Computed values

* amorphous In-Ga-Zn oxide (In:Ga:Zn = 2:2:1), O atom (bonded to 3 In; 3.00 Å from the defect) at interstitial H (charge +1; as a hydroxyl; nearest metals In at 2.6 Å, In at 2.8 Å, In at 2.9 Å, In at 3.0 Å and Ga at 3.1 Å): r²SCAN (remark: such values missed their lab check; a learned potential made the glass) ¹⁷O C_Q 5.47 MHz, electric field gradient asymmetry parameter 0.30
* chlorinated rutile TiO2(110), with 2.6 terminal Cl and 2.6 bridging Cl per nm², surface Ti atom (bonded to 5 O; 2.7 Å below the surface's top heavy atom; one of 3 alike): r²SCAN ΔSCF on r²SCAN+rVV10 geometries (remark: its lab check passed, but had no case like this; the substrate's Ti line converged slowly; less sure for a transition metal in a compound) XPS chemical shift of Ti 2p3/2 from the substrate component -0.21 eV, initial-state component of the Ti 2p3/2 binding energy shift with respect to the substrate line -0.35 eV, final-state (screening) contribution to the Ti 2p3/2 binding energy shift from the substrate line 0.14 eV
* tetragonal (P42/nmc) Hf0.5Zr0.5O2 doped with 18.8 at.% Si (cation basis), σ = 0, single SQS configuration, Hf13Zr13Si6O64: LDA (remark: not checked against measurements; the tetragonal cell is distorted, and is tetragonal only on average; the cell is held, and may deform if free) average ion-clamped dielectric constant ε∞ 5.02
* orthorhombic nickel monosilicide (NiSi) (Pnma), Al diffusion via vacancies, substitutional on the Si site, paired with a Si vacancy, b < a < c setting: r²SCAN (remark: this method missed its lab check; an upper bound) activation energy of diffusion at a fixed vacancy concentration 1.49 eV
* bare Ru(0001) surface, tetrakis(dimethylamido)titanium adsorbed on a full inhibitor layer of butanethiol (bound by BuSH → C4H9S* + ½ H2; 5.7 per nm²), less one molecule per cell,, 1.57 nm² of surface per supercell: rev-vdW-DF2//r²SCAN+rVV10 (remark: not checked against measurements) energy change on adsorption of the intact molecule (negative if bound) -0.56 eV
* fluorinated α-Al2O3 (0001) surface with an F coverage of 15.3 nm⁻², reaction AlBr* + F* + HBr(g) → AlBr2* + HF(g) at a top Al atom (originally bonded to 3 O and 3 F), periodic surface cell, 1.37 nm² in area: rev-vdW-DF2//r²SCAN+rVV10 (remark: not checked against measurements; a state may be metastable) reaction energy ΔE for taking up the ligand 1.74 eV
* hexagonal niobium nitride (NbN) (P-6m2), Co diffusion via vacancies, substitutional on the N site, paired with a N vacancy, chemical potentials limited by the elemental phases or spontaneous vacancy formation, competing compounds neglected: PBEsol on r²SCAN geometries (remark: the same calculation in r2SCAN missed its lab check; a lower path may be missing; diffusion in real samples may be far faster) diffusion activation energy at the equilibrium vacancy concentration under Nb-rich conditions 3.69 eV, diffusion activation energy at the equilibrium vacancy concentration under N-rich conditions 6.35 eV
* amorphous InGaZnO4 of low density (5.24 g/cm³), O atom (neighbours Zn at 1.92 Å (which has 4 O), Zn at 1.99 Å (4 O), In at 2.03 Å (4 O), Zn at 2.32 Å (4 O); 3.57 Å from the defect) at an O vacancy holding one H (charge 0; as H on metal; the missing O was bonded to 2 In and 2 Zn; nearest metals In at 1.8 Å, In at 2.2 Å, Zn at 2.3 Å, Zn at 2.5 Å and Ga at 4.0 Å): r²SCAN (remark: a learned potential made the glass; this form is never the stable one in HSE06) integrated s spin density within the atom's PAW sphere 0.005 electrons, np↑ − np↓ within the atomic PAW sphere 0.050 electrons
* WSi2 thermal ALD with alternating WOF4 and SiH2Cl2 pulses, WOF4 first, on Si-terminated tetragonal WSi2(112), doses: 10 Pa for 2 s then 100 Pa for 10 s, with 5 s purges: a mean-field microkinetic model on RPBE//rev-vdW-DF2 (worse than guessing on published processes) (remark: this model missed its lab check; some by-products' volatility is assumed; saturation is unsure, as dense layers rebuild the surface; no growth of WSi2; that may be false, as this functional puts deposition too far uphill; not yet steady) net Si loading per cycle at T = 400 °C 0.00 atoms/nm², net W loading per cycle at T = 400 °C 0.00 atoms/nm²
* N-adsorbed Mo(100) (θ = 5.1 N/nm², initially adsorbate-free surface), periodic surface cell, 0.79 nm² in area: r²SCAN+rVV10 (remark: from a provisional projection; r2SCAN+rVV10's magnetism here may be an artefact) mean N-Mo ICOHP for added N bonded to 5 Mo -3.23 eV, avg. N-Mo bond order from ICOBI, added N on 5 Mo 0.50
* one Co atom on free-standing nanoporous graphene with a F-terminated one-ring pore (6 C atoms removed, 6 rim atoms each bonded to one F), at the saddle point for penetration through the sheet: r²SCAN+rVV10 absolute out-of-plane displacement from the sheet mid-plane 1.61 angstrom, QTAIM charge of Co 0.89 e, Co magnetic moment (Hirshfeld) 1.84 Bohr magnetons, total magnetic moment 1 Bohr magnetons, shortest cobalt–carbon distance 1.94 angstrom, shortest cobalt–fluorine distance 1.97 angstrom
* bixbyite scandium oxide, Mg-on-Sc substitution, charge -1, on the Sc site with 6 O at 2.12 Å, atom: Sc with 6 O at 2.08 to 2.17 Å, 3.2 Å from the defect: HSE06 ΔSCF on r²SCAN geometries (remark: such values missed their lab check, which had only other elements) Sc 2p BE shift referenced to the same crystallographic site in the pristine host -0.34 eV, Sc 2p XPS chemical shift vs. the mean of all scandium sites in the defect-free crystal -0.37 eV
* the gas-phase reaction [Zn(iBu)2]2 → 2 Zn(iBu)2: ωB97M-V//PBE0-D3(BJ) (remark: not checked against measurements; the dimer is a loose pair) Δ_dissH(298 K) 21.2 kJ/mol, G(products) − G(reactants) at 298 K and 1 bar -31 kJ/mol, G(products) − G(reactants) at 500 K and 1 bar -70 kJ/mol, G(products) − G(reactants) at 700 K and 1 bar -109 kJ/mol
* silicon (Si), pair made of substitutional Sn and a N interstitial, charge -1, Cs symmetry, local vibrational mode: the 2nd highest of 3: HSE06 at r²SCAN's lattice harmonic wavenumber for a supercell of 64 lattice sites with single-k-point sampling 756 cm^-1
* Al(C2H5)2(EtCp) adsorbed on Al/Ni-terminated NiAl(110): rev-vdW-DF2 (remark: this method missed its lab check on binding energies; a bond is so stretched that an adsorbate may be little more than its pieces; some starts fell apart, so it may be short-lived) harmonic Gibbs free energy of adsorption at 10 Pa and 200 °C 0.06 eV, harmonic Gibbs free energy of adsorption at 10 Pa and 300 °C 0.36 eV, harmonic Gibbs free energy of adsorption at 10 Pa and 400 °C 0.67 eV
* amorphous indium zinc oxide (1:1 In:Zn) with one O replaced by N, O site, d(In–O) = 2.08, 2.12, 2.15 Å in the defect-free cell, EF = E_CBM, chemical potentials from ½N2 and ½O2: HISS (remark: a learned potential made the glass; not checked against measurements, and a related check on crystals missed; one site in one model; may include the glass's own relaxation) formation energy in charge state -1 4.03 eV
* the gas-phase reaction MoCp(allyl)(CO)2 + H2 → MoCpH(CO)2 + propene: transition-state theory on CCSD(T)//PBE0-D3(BJ) (remark: not checked against measurements; oxidative addition wasn't searched) decadic logarithm of the rate per molecule (s⁻¹) at T = 200 °C with 100 Pa of the co-reactant -20.7, decadic logarithm of the rate per molecule (s⁻¹) at T = 300 °C with 100 Pa of the co-reactant -16.4, decadic logarithm of the rate per molecule (s⁻¹) at T = 400 °C with 100 Pa of the co-reactant -13.3
* Heusler Cu2TiIn, r2SCAN lattice parameters and atomic positions: r²SCAN+SOC + Boltzmann transport with a constant relaxation time (remark: the same calculation in r2SCAN missed its lab check on Hall coefficients for a constant mean free path) ordinary Hall coefficient for ωcτ ≪ 1 at 295 K (RH < 0 for electrons) -2.34 ×10⁻¹⁰ m³/C
* an O vacancy with added 2 H near the interface of SiO2 on the polar faces of 4H-SiC, 0.9 Å into the amorphous SiO2 from interface 1, the Si face, (0001), of 4H-SiC against SiO2: HSE (remark: one site in one model; the passivant doesn't stay bonded at the defect) net spin moment, q = +3 1 Bohr magnetons, max. Hirshfeld spin per atom (Si, q = +3) 0.56 Bohr magnetons
* organosilicate glass (SiCOH) with CH3/Si = 2/3 (Si27C18O45H54 model), one CO molecule, at the bottleneck of one simulation cell, centered 1.91 Å from the nearest atom of the unperturbed glass, shortest guest–host contact C···H 2.48 Å: PBE0-D3(BJ) on r²SCAN+rVV10 geometries (remark: not checked against measurements; the glass is a bond-switching model; the top is approximate, as no saddle converged) energy barrier for permeation from the gas phase to the highest saddle point on the most favourable path through the glass -0.09 eV, Ea for diffusion (highest transition state on the easiest route through the glass vs. the most stable site) 0.15 eV
* surface reaction CH3CH* → CH3C* + H* on the Al-terminated γ-TiAl(110) surface: harmonic transition-state theory on optB88-vdW//rev-vdW-DF2 (remark: the same calculation in rev-vdW-DF2 missed its lab check on barriers) log10 of the forward rate constant in s⁻¹ at 200 °C 10.0, log10 of the forward rate constant in s⁻¹ at 300 °C 10.7, log10 of the forward rate constant in s⁻¹ at 400 °C 11.1, log10 of the reverse rate constant in s⁻¹ at 300 °C, per site at unit coverages 5.5
* peracetic acid-mediated oxidation of the Ge–H bond of Ge(SiH3)F2-H (a molecular model of SiGe) in water, 3 extra explicit H2O, [etchant] = 1 M, multistep oxidation pathway: ωB97M-V/SMD//B3LYP-D4 (remark: this method missed its lab check; probably too high, as this functional overestimates saddles with a long O-O bond; ωB97M-V's barriers for Ge and SiGe are far above those from measured etch rates) activation free energy at 25 °C (largest rise from the reactants or any earlier minimum) 131.5 kJ/mol, log10 of the reaction rate per bond in 1/s from the Eyring equation at 25 °C with 1 M etchant -10.2, log10 k_Eyring (second order, per bond, k in L mol⁻¹ s⁻¹, dilute limit, 25 °C) -10.2
* clean c-TaN(100) substrate, distorted, after CF3COOH adsorption, 0.65 intact molecules per nm²: rev-vdW-DF2 (remark: the same calculation in r2SCAN+rVV10 missed its lab check; the thin slab distorts; the surface is metastable, as it has a lower form) adsorption energy E_ads (negative = exothermic) -2.24 eV
* cleavage of oxygen from surface-bound CO2, with CO and O both staying adsorbed, on TaSi2(10-12) terminated by silicon: optB88-vdW//rev-vdW-DF2 (remark: the same calculation in rev-vdW-DF2 missed its lab check) transition-state level on the energy profile, with the gas-phase reactant as zero -0.28 eV
* O interstitial defect in amorphous Ga2O3, site that at defect charge 0 hosts a peroxo group, with two O–Ga bonds of 1.92 and 2.08 Å from one O and two of 1.89 and 2.10 Å from the other: DD-PBE0 (remark: a learned potential made the glass; not checked against measurements, and a related check on crystals missed; a single hole may be bound too weakly; one site in one model) (0/-1) CTL below the CBM 1.95 eV, (0/-1) CTL above the VBM 3.03 eV
* isolated system of one neutral titanium atom and one neutral yttrium atom, pair energy minus the sum of the isolated-atom energies, lowest state found: scalar-relativistic PBE0 (remark: not checked against measurements) interaction energy ΔE_int at 0.25 Å 9039.5 eV, interaction energy ΔE_int at 0.3 Å 5969.2 eV, interaction energy ΔE_int at 0.35 Å 4102.1 eV, interaction energy ΔE_int at 0.4 Å 2816.4 eV, interaction energy ΔE_int at 0.45 Å 2004.6 eV, interaction energy ΔE_int at 0.5 Å 1475.8 eV
* splitting of Si(SiH3)Cl3⁺ in vacuum into neutral SiCl3 and the SiH3 cation: ωB97M-V//ωB97X-D3(BJ) (remark: not checked against measurements) ΔE_diss(0 K) 1.59 eV
* gas-phase dissociative electron attachment e⁻ + GaMe2(CF3) → GaMe2⁻ + CF3: B2GP-PLYP-D3(BJ)//ωB97X-D3(BJ) (remark: not checked against measurements) thermodynamic threshold energy at 0 K 2.32 eV
* amorphous Si3N4 with 4.3 NH2 and 4.3 NH per nm², reaction N-H* + Ru(tmm)(CO)3 → N-Ru(CO)3(tmm·H)* (Ru(tmm)(CO)3 = tricarbonyl(trimethylenemethane)ruthenium) at a full inhibitor layer of acetic acid (bound by AcOH + NH2* → C2H3O2* + NH3; 4.3 per nm²), 1.16 nm² cell, gas at 10 Pa: transition-state theory on rev-vdW-DF2//r²SCAN+rVV10 (remark: not checked against measurements; its edge-sharing tetrahedra may be unusually reactive; one patch of a glass that a learned potential made; other bonds change too; the product can fall back, so it assumes a further step that takes 1 s; the slab has a lower form; with estimated vibrations) log10 of net reaction events per site per second at 150 °C, disregarding competing reactions -27.4, log10 of net reaction events per site per second at 250 °C, disregarding competing reactions -24.8, log10 of net reaction events per site per second at 350 °C, disregarding competing reactions -22.9
* gas-phase protolysis Pt(CH3)2(cod) + HI → Pt(CH3)(cod)I + CH4, cod: 1,5-cyclooctadiene: r²SCAN-D4//ωB97X-D3(BJ) (remark: the same calculation in ωB97M-V missed its lab check on transition metals' reaction enthalpies) molar reaction enthalpy ΔrH at T = 298 K -153.2 kJ/mol
* gaseous Mo(OH)3⁺, triplet, cation of: trihydroxomolybdenum: PBE0-D3(BJ)//ωB97X-D3(BJ) (remark: a ground state's spin is unsure) relative electronic energy of the singlet (triplet = 0) 0.26 eV
* ZrO2 (Pca2₁) doped with Ce at 6.25% of the cation sublattice, coherent with the (111) plane of the polar phase at -2% biaxial strain, in its own most stable orientation, one SQS supercell (Zr30Ce2O64): GGA-PBEsol (remark: not checked against measurements) minimum pseudocubic lattice parameter 5.053 angstrom, pseudocubic lattice parameter bpc, with apc ≤ bpc ≤ cpc 5.070 angstrom, longest cell edge in the pseudocubic setting 5.223 angstrom